First-principles data

Calculations on a neutral C interstitial in CoTe2 [Pnnm] (24-atom cell, Te-rich) with PET-OMat-S (machine-learned potential) yield an E_f of 3.9 eV.

Calculations on a neutral P-on-In antisite (site 1 of 6) in In3PAsSb [Pm] (24-atom cell, from the pure elements) with DFT (PBE) yield an E_f of 1.6 eV.

With DFT (PBEsol), we obtain for a neutral O interstitial in SrPbGe2O6 [P4/mmm] (30-atom cell, from the pure elements) an E_f of 2.2 eV.

With MACE-MPA-0 (machine-learned potential), we obtain for a neutral nitrogen vacancy (V_N) in GaAlNAs [R3m, no. 160] (28-atom cell, from the pure elements) an E_f of 2.9 eV.

With DFT (PBEsol), we obtain for a neutral selenium-on-lead antisite defect (Se_Pb) (next to 2 S and 4 Se) in ordered PbS0.5Se0.5 [P4/mmm, no. 123] (32-atom cell, from the pure elements) an E_f of 2.5 eV.

With DFT (PBE), we obtain for a neutral carbon vacancy (V_C) (site 1 of 2) in Hf4C3N [R-3m, no. 166] (32-atom cell, from the pure elements) (remark: doubtful: it includes the strain energy of another functional's geometry) an E_f of 2.0 eV.

Calculations on a neutral aluminum vacancy (V_Al) in GaAlNP [R3m, no. 160] (28-atom cell, from the pure elements) with MACE-MPA-0 (machine-learned potential) yield an E_f of 3.3 eV.

With LAK, we obtain for a neutral selenium vacancy (V_Se) in ordered HgSe0.5S0.5 [P-4m2, no. 115] (32-atom cell, from the pure elements) (remark: doubtful: it includes the strain energy of another functional's geometry) an E_f of 0.2 eV.

Calculations on a neutral Se vacancy in Zn2SSe [P-4m2] (32-atom cell, from the pure elements) with SevenNet-l3i5 (machine-learned potential) yield an E_f of 3.6 eV.

With DFT-LDA, we obtain for a neutral gallium vacancy (V_Ga) in ordered In0.5Ga0.5S [P-6m2, no. 187] (32-atom cell, from the pure elements) (remark: doubtful: it includes the strain energy of another functional's geometry) an E_f of 3.1 eV.

Calculations on a neutral carbon vacancy (V_C) in HfZrCN [R3m, no. 160] (28-atom cell, from the pure elements) with MACE-MPA-0 (machine-learned potential) yield an E_f of 1.9 eV.

Calculations on a neutral germanium vacancy (V_Ge) (site 2 of 3) in SnGe3Si2N8 [Pm, no. 6] (28-atom cell, from the pure elements) with optB88-vdW (remark: doubtful: it includes the strain energy of another functional's geometry) yield an E_f of 8.7 eV.

Calculations on a neutral ruthenium vacancy (V_Ru) in pyrite-type RuTe2 (24-atom cell, Te-rich) with MACE-MPA-0 (machine-learned potential) yield an E_f of 0.4 eV.

With LAK, we obtain for a neutral C interstitial in ZrNbC2 [R-3m] (28-atom cell, from the pure elements) (remark: doubtful: it includes the strain energy of another functional's geometry) an E_f of 4.5 eV.

With vdW-DF-cx, we obtain for a neutral hydrogen interstitial (H_i) in CdI2-type TiTe2 (27-atom cell, Te-rich) (remark: doubtful: it includes the strain energy of another functional's geometry) an E_f of 0.5 eV.

With DFT (PBE), we obtain for a neutral niobium-on-tantalum antisite defect (Nb_Ta) in Li2TaNbO6 [R3, no. 146] (40-atom cell, from the pure elements) (remark: doubtful) an E_f of 0.7 eV.